Calculated properties

We ran ωB97M-V//ωB97X-D3(BJ) on the gas-phase dissociation Hf(NHtBu)(OMe)3⁻ → Hf(OMe)3⁻ + NHtBu (remark: not checked against measurements; the ion is at best metastable) and found that its dissociation energy (T = 0 K) is 3.34 eV.
We ran ωB97M-V//ωB97X-D3(BJ) on the gas-phase dissociation NbCl4(OiPr)⁺ → NbCl3(OiPr)⁺ + Cl (remark: not checked against measurements; the ion is at best metastable) and found that its dissociation energy (T = 0 K) is 0.51 eV.
We ran ωB97M-V//ωB97X-D3(BJ) on the gas-phase dissociation Sc(NH2)(OiPr)2⁺ → Sc(NH2)(OiPr)⁺ + OiPr (remark: not checked against measurements) and found that its dissociation energy (T = 0 K) is 2.49 eV.
When the gas-phase dissociation Zr(OMe)4(OMe2)⁻ (in loosely held pieces) → Zr(OMe)3(OMe2) + OCH3⁻ is calculated with ωB97M-V//ωB97X-D3(BJ) (remark: not checked against measurements), the dissociation energy (T = 0 K) is 4.39 eV.